amorphous Ga-Zn-O with Ga:Zn = 1:2, Zn atom (bonded to 4 O; 3.49 Å from the defect) at an O vacancy (charge 0; the missing O was bonded to 2 Ga and 1 Zn; nearest metals Ga at 1.6 Å, Ga at 1.6 Å, Zn at 2.9 Å, Zn at 3.4 Å and Zn at 3.4 Å) by r²SCAN (remark: such values missed their lab check; a learned potential made the glass; includes a lasting rearrangement of the glass) → ⁶⁷Zn NMR quadrupolar coupling parameter C_Q -20.0 MHz, quadrupolar asymmetry parameter η_Q 0.21
a-InGaZnO (In:Ga:Zn = 5:1:6), Zn atom (bonded to 4 O; 2.41 Å from the defect) at an O vacancy holding two H (charge +2; as one H on metal and a hydroxyl; the missing O was bonded to 2 In and 1 Ga; nearest metals Ga at 1.7 Å, In at 2.1 Å, Zn at 3.2 Å, In at 3.3 Å and Zn at 3.4 Å) by r²SCAN (remark: such values missed their lab check; a learned potential made the glass) → ⁶⁷Zn NMR quadrupolar coupling parameter C_Q 23.7 MHz, quadrupolar asymmetry parameter η_Q 0.74
low-density amorphous structure of InGaZnO4 at 5.53 grams per cubic centimetre, Zn atom (bonded to 4 O at 1.92 to 2.03 Å), defect-free, quenched sample 8 by r²SCAN with semicore states (remark: such values missed their lab check; a learned potential made the glass) → ⁶⁷Zn NMR quadrupolar coupling parameter C_Q 9.1 MHz
amorphous In-Ga-Zn oxide (In:Ga:Zn = 2:1:3), Zn atom (with a share of the trapped electrons; neighbours O at 2.04, 2.04 and 2.07 Å; nearest metal Zn at 2.43 Å; 3.61 Å from the defect) at interstitial H (charge -1; as a hydroxyl; nearest metals Zn at 2.3 Å, Zn at 2.4 Å, Zn at 2.5 Å, In at 2.5 Å and Zn at 2.7 Å) by HSE06 on r²SCAN geometries (remark: such values missed their lab check; a learned potential made the glass; it may ionize in a larger cell; metals trap two of the electrons, and in HSE06 such forms are almost never as stable as charge +1; includes a lasting rearrangement of the glass) → ⁶⁷Zn NMR quadrupolar coupling parameter C_Q -9.7 MHz, quadrupolar asymmetry parameter η_Q 0.55
a-InGaZnO (In:Ga:Zn = 1:3:6), Zn atom (with a share of the trapped electrons; neighbours O at 1.92, 2.17 and 2.19 Å; nearest metal Ga at 2.45 Å; 1.56 Å from the defect) at an O vacancy (charge 0; the missing O was bonded to 1 Ga and 2 Zn; nearest metals Zn at 1.6 Å, Ga at 1.6 Å, Zn at 2.2 Å, Zn at 2.6 Å and Ga at 3.3 Å) by r²SCAN (remark: such values missed their lab check; a learned potential made the glass) → ⁶⁷Zn NMR quadrupolar coupling parameter C_Q -27.5 MHz, quadrupolar asymmetry parameter η_Q 0.84
a-InGaZnO (In:Ga:Zn = 1:2:1), Zn atom (bonded to 4 O; 3.69 Å from the defect) at an O vacancy (charge +2; the missing O was bonded to 2 Ga and 1 Zn; nearest metals Zn at 2.2 Å, Ga at 2.3 Å, Ga at 2.3 Å, Ga at 3.0 Å and Ga at 3.2 Å) by LAK on r²SCAN geometries (remark: such values missed their lab check; a learned potential made the glass; the sign means little, as η is near 1) → ⁶⁷Zn NMR quadrupolar coupling parameter C_Q 23.5 MHz
a-InGaZnO (In:Ga:Zn = 1:1:2), Zn atom (bonded to 4 O; to 5 O without the defect; 2.27 Å from the defect) at an O vacancy holding one H (charge +1; as H on metal; the missing O was bonded to 1 In and 3 Zn; nearest metals Zn at 1.8 Å, In at 2.1 Å, Zn at 2.3 Å, Zn at 2.5 Å and Zn at 3.6 Å) by HSE06 on r²SCAN geometries (remark: such values missed their lab check; a learned potential made the glass) → ⁶⁷Zn NMR quadrupolar coupling parameter C_Q 23.5 MHz
amorphous In-Zn-O with In:Zn = 1:3, Zn atom (bonded to 4 O; 3.88 Å from the defect) at an O vacancy holding one H (charge -1; as H on metal; the missing O was bonded to 4 Zn; nearest metals Zn at 1.3 Å, Zn at 1.7 Å, Zn at 1.7 Å, Zn at 2.8 Å and In at 3.3 Å) by HSE06 on r²SCAN geometries (remark: such values missed their lab check; a learned potential made the glass; it may ionize in a larger cell; metals trap two of the electrons, and in HSE06 such forms are almost never as stable as charge +1; includes a lasting rearrangement of the glass) → ⁶⁷Zn NMR quadrupolar coupling parameter C_Q 19.4 MHz
amorphous Ga-Zn oxide (Ga:Zn = 1:1), Zn atom (bonded to 4 O at 1.91 to 2.08 Å), defect-free, quenched sample 1 by HSE06 on r²SCAN geometries (remark: such values missed their lab check; a learned potential made the glass) → ⁶⁷Zn NMR quadrupolar coupling parameter C_Q -26.2 MHz
a-InGaZnO (In:Ga:Zn = 3:1:2), Zn atom (bonded to 4 O; 3.53 Å from the defect) at an O vacancy (charge 0; the missing O was bonded to 1 In, 1 Ga and 2 Zn; nearest metals Ga at 1.7 Å, In at 1.9 Å, Zn at 2.4 Å, Zn at 2.9 Å and Zn at 2.9 Å) by LAK on r²SCAN geometries (remark: such values missed their lab check; a learned potential made the glass; includes a lasting rearrangement of the glass) → ⁶⁷Zn NMR quadrupolar coupling parameter C_Q 12.7 MHz
amorphous In-Ga-Zn oxide (In:Ga:Zn = 1:3:2), Zn atom (bonded to 4 O at 1.85 to 2.04 Å), defect-free, quenched sample 4 by r²SCAN (remark: such values missed their lab check; a learned potential made the glass; the sign means little, as η is near 1) → ⁶⁷Zn NMR quadrupolar coupling parameter C_Q -29.1 MHz, quadrupolar asymmetry parameter η_Q 0.95
amorphous Ga-Zn-O with Ga:Zn = 1:5, Zn atom (bonded to 4 O; 3.33 Å from the defect) at an O vacancy (charge 0; the missing O was bonded to 1 Ga and 3 Zn; nearest metals Zn at 1.3 Å, Zn at 1.6 Å, Zn at 1.8 Å, Ga at 2.3 Å and Zn at 3.3 Å) by LAK on r²SCAN geometries (remark: such values missed their lab check; a learned potential made the glass) → ⁶⁷Zn NMR quadrupolar coupling parameter C_Q 27.5 MHz
amorphous In-Ga-Zn oxide (In:Ga:Zn = 2:1:2), Zn atom (bonded to 4 O; 3.64 Å from the defect) at interstitial H (charge +1; as a hydroxyl; nearest metals Ga at 2.4 Å, In at 2.4 Å, In at 2.7 Å, Zn at 2.8 Å and Zn at 3.0 Å) by LAK on r²SCAN geometries (remark: such values missed their lab check; a learned potential made the glass) → ⁶⁷Zn NMR quadrupolar coupling parameter C_Q -19.0 MHz
amorphous In-Ga-Zn oxide (In:Ga:Zn = 4:2:3), Zn atom (neighbours O at 1.95, 1.95, 1.98 and 1.99 Å; nearest metal Zn at 2.75 Å; 3.22 Å from the defect) at an O vacancy (charge +2; the missing O was bonded to 1 In, 2 Ga and 1 Zn; nearest metals In at 2.2 Å, Ga at 2.2 Å, Ga at 2.4 Å, Zn at 3.1 Å and Ga at 3.2 Å) by r²SCAN (remark: such values missed their lab check; a learned potential made the glass; the structure isn't a minimum in HSE06) → ⁶⁷Zn NMR quadrupolar coupling parameter C_Q 19.3 MHz, quadrupolar asymmetry parameter η_Q 0.67
a-InGaZnO (In:Ga:Zn = 5:1:3), Zn atom (bonded to 4 O at 1.93 to 2.03 Å), defect-free, quenched sample 4 by LAK on r²SCAN geometries (remark: such values missed their lab check; a learned potential made the glass) → ⁶⁷Zn NMR quadrupolar coupling parameter C_Q 22.3 MHz
amorphous In-Zn oxide (In:Zn = 1:1), Zn atom (bonded to 4 O; 2.61 Å from the defect) at an O vacancy holding two H (charge +2; as one H on metal and a hydroxyl; the missing O was bonded to 4 In; nearest metals In at 1.9 Å, In at 2.2 Å, In at 2.3 Å, In at 2.3 Å and Zn at 3.5 Å) by LAK on r²SCAN geometries (remark: such values missed their lab check; a learned potential made the glass) → ⁶⁷Zn NMR quadrupolar coupling parameter C_Q -19.2 MHz
amorphous In-Ga-Zn oxide (In:Ga:Zn = 1:1:4), Zn atom (bonded to 4 O at 1.95 to 2.05 Å), defect-free, quenched sample 1 by HSE06 on r²SCAN geometries (remark: such values missed their lab check; a learned potential made the glass) → ⁶⁷Zn NMR quadrupolar coupling parameter C_Q 19.0 MHz
amorphous Ga-Zn oxide (Ga:Zn = 2:1), Zn atom (bonded to 4 O at 1.90 to 2.07 Å), defect-free, quenched sample 2 by r²SCAN (remark: such values missed their lab check; a learned potential made the glass) → ⁶⁷Zn NMR quadrupolar coupling parameter C_Q -17.3 MHz, quadrupolar asymmetry parameter η_Q 0.58
a-InGaZnO (In:Ga:Zn = 2:1:1), Zn atom (bonded to 3 O and 1 H; to 5 O without the defect; 1.88 Å from the defect) at an O vacancy holding two H (charge 0; as two H on metals; the missing O was bonded to 2 Ga and 1 Zn; nearest metals Ga at 1.9 Å, Zn at 1.9 Å, Ga at 2.2 Å, Ga at 2.8 Å and In at 3.6 Å) by r²SCAN (remark: such values missed their lab check; a learned potential made the glass; includes a lasting rearrangement of the glass; the sign means little, as η is near 1) → ⁶⁷Zn NMR quadrupolar coupling parameter C_Q 32.6 MHz, quadrupolar asymmetry parameter η_Q 1
a-InGaZnO (In:Ga:Zn = 2:2:1), Zn atom (neighbours O at 1.98, 1.99 and 2.23 Å; H at 1.65 Å; nearest metal Ga at 3.10 Å; 1.65 Å from the defect) at interstitial H (charge -1; as H on metal; nearest metals Zn at 1.6 Å, In at 2.0 Å, In at 3.3 Å, Ga at 3.4 Å and In at 3.6 Å) by LAK on r²SCAN geometries (remark: such values missed their lab check; a learned potential made the glass; usually not the lowest form at this charge; includes a lasting rearrangement of the glass; the sign means little, as η is near 1) → ⁶⁷Zn NMR quadrupolar coupling parameter C_Q 16.6 MHz, quadrupolar asymmetry parameter η_Q 0.99
amorphous In-Zn oxide (In:Zn = 2:1), Zn atom (bonded to 4 O; 3.73 Å from the defect) at an O vacancy holding one H (charge -1; as H on metal; the missing O was bonded to 3 In; nearest metals In at 2.0 Å, In at 2.0 Å, In at 2.2 Å, In at 3.3 Å and In at 3.8 Å) by LAK on r²SCAN geometries (remark: such values missed their lab check; a learned potential made the glass; the structure isn't a minimum in HSE06; it may ionize in a larger cell; metals trap two of the electrons, and in HSE06 such forms are almost never as stable as charge +1; includes a lasting rearrangement of the glass) → ⁶⁷Zn NMR quadrupolar coupling parameter C_Q 28.3 MHz